DFT results

Calculations on Ti3Zn2O (P4_132, no. 213) with HISS yield a DOS within ~0.4 eV of EF of 0.604 states/eV per atom.
Calculations on SnPt3SSe7 (P3m1, no. 156) with r2SCAN meta-GGA yield a DOS within ~0.4 eV of EF of 0.121 states/eV per atom.
With DFT (PBEsol), we obtain for Ti4VGe3 (C2/c, no. 15) a DOS within ~0.4 eV of EF of 0.865 states/eV per atom.
Calculations on the neutral platinum vacancy (site 2 of 7) in Rh3Pt13 (Amm2, no. 38) (32-site supercell) with DFT (PBEsol) yield a DOS within ~0.4 eV of EF of 1.538 states/eV per atom.
Calculations on germanium substituting for aluminum in CsCl-type PdAl (1 out of 16) with mBEEF yield a DOS within ~0.4 eV of EF of 0.320 states/eV per atom.
With HSE06 hybrid DFT, we obtain for Ti2RhN (R-3m, no. 166) a DOS within ~0.4 eV of EF of 0.521 states/eV per atom.
With HSE06 hybrid DFT, we obtain for TiV2Si6 (C222) a DOS within ~0.4 eV of EF of 0.260 states/eV per atom.
Calculations on germanium substituting for silicon (site 7 of 8) in RuCoNi6Si8 (Pm, no. 6) (1 out of 16) with DFT (PBEsol) yield a DOS within ~0.4 eV of EF of 0.296 states/eV per atom.
With HSE06 hybrid DFT, we obtain for CaAu2 (Imma, no. 74) a DOS within ~0.4 eV of EF of 0.277 states/eV per atom.
With GFN1-xTB (tight binding), we obtain for TiMo3S6Se2 (Pm, no. 6) (remark: doubtful: it relaxed to a cell whose proportions differ from the given one's by over 8%) a DOS within ~0.4 eV of EF of 0.452 states/eV per atom.
With r2SCAN+rVV10, we obtain for bismuth substituting for tellurium in HfMoS2Te2 (P-6m2, no. 187) (x_Bi = 12.5%) a DOS within ~0.4 eV of EF of 0.442 states/eV per atom.
Calculations on the neutral iridium vacancy in Ba2IrCu (R3m, no. 160) (28-site supercell) with optB88-vdW yield a DOS within ~0.4 eV of EF of 0.630 states/eV per atom.
Calculations on SrGa2Al6 (P4/mmm, no. 123) with r2SCAN meta-GGA yield a DOS within ~0.4 eV of EF of 0.390 states/eV per atom.
With r2SCAN+SOC, we obtain for Al substituting for Sn (4-fold site) in Pt2AgSn4 (R-3m) (1 in 16) a DOS within ~0.4 eV of EF of 0.337 states/eV per atom.
With r2SCAN+SOC, we obtain for phosphorus substituting for boron in MgRh2PtB (P4/mmm, no. 123) (1 out of 8) a DOS within ~0.4 eV of EF of 0.575 states/eV per atom.
Calculations on Y3Cu2Ga9 (C2/m, no. 12) with vdW-DF2 yield a DOS within ~0.4 eV of EF of 0.353 states/eV per atom.